crystal & theory & per-defect segregation energy [eV] & excess volume ΔV/A [Å] \\
\hline
a Σ9(114) grain boundary in W with Cl for its roomy atom & r²SCAN & -2.55 & 1.30 \\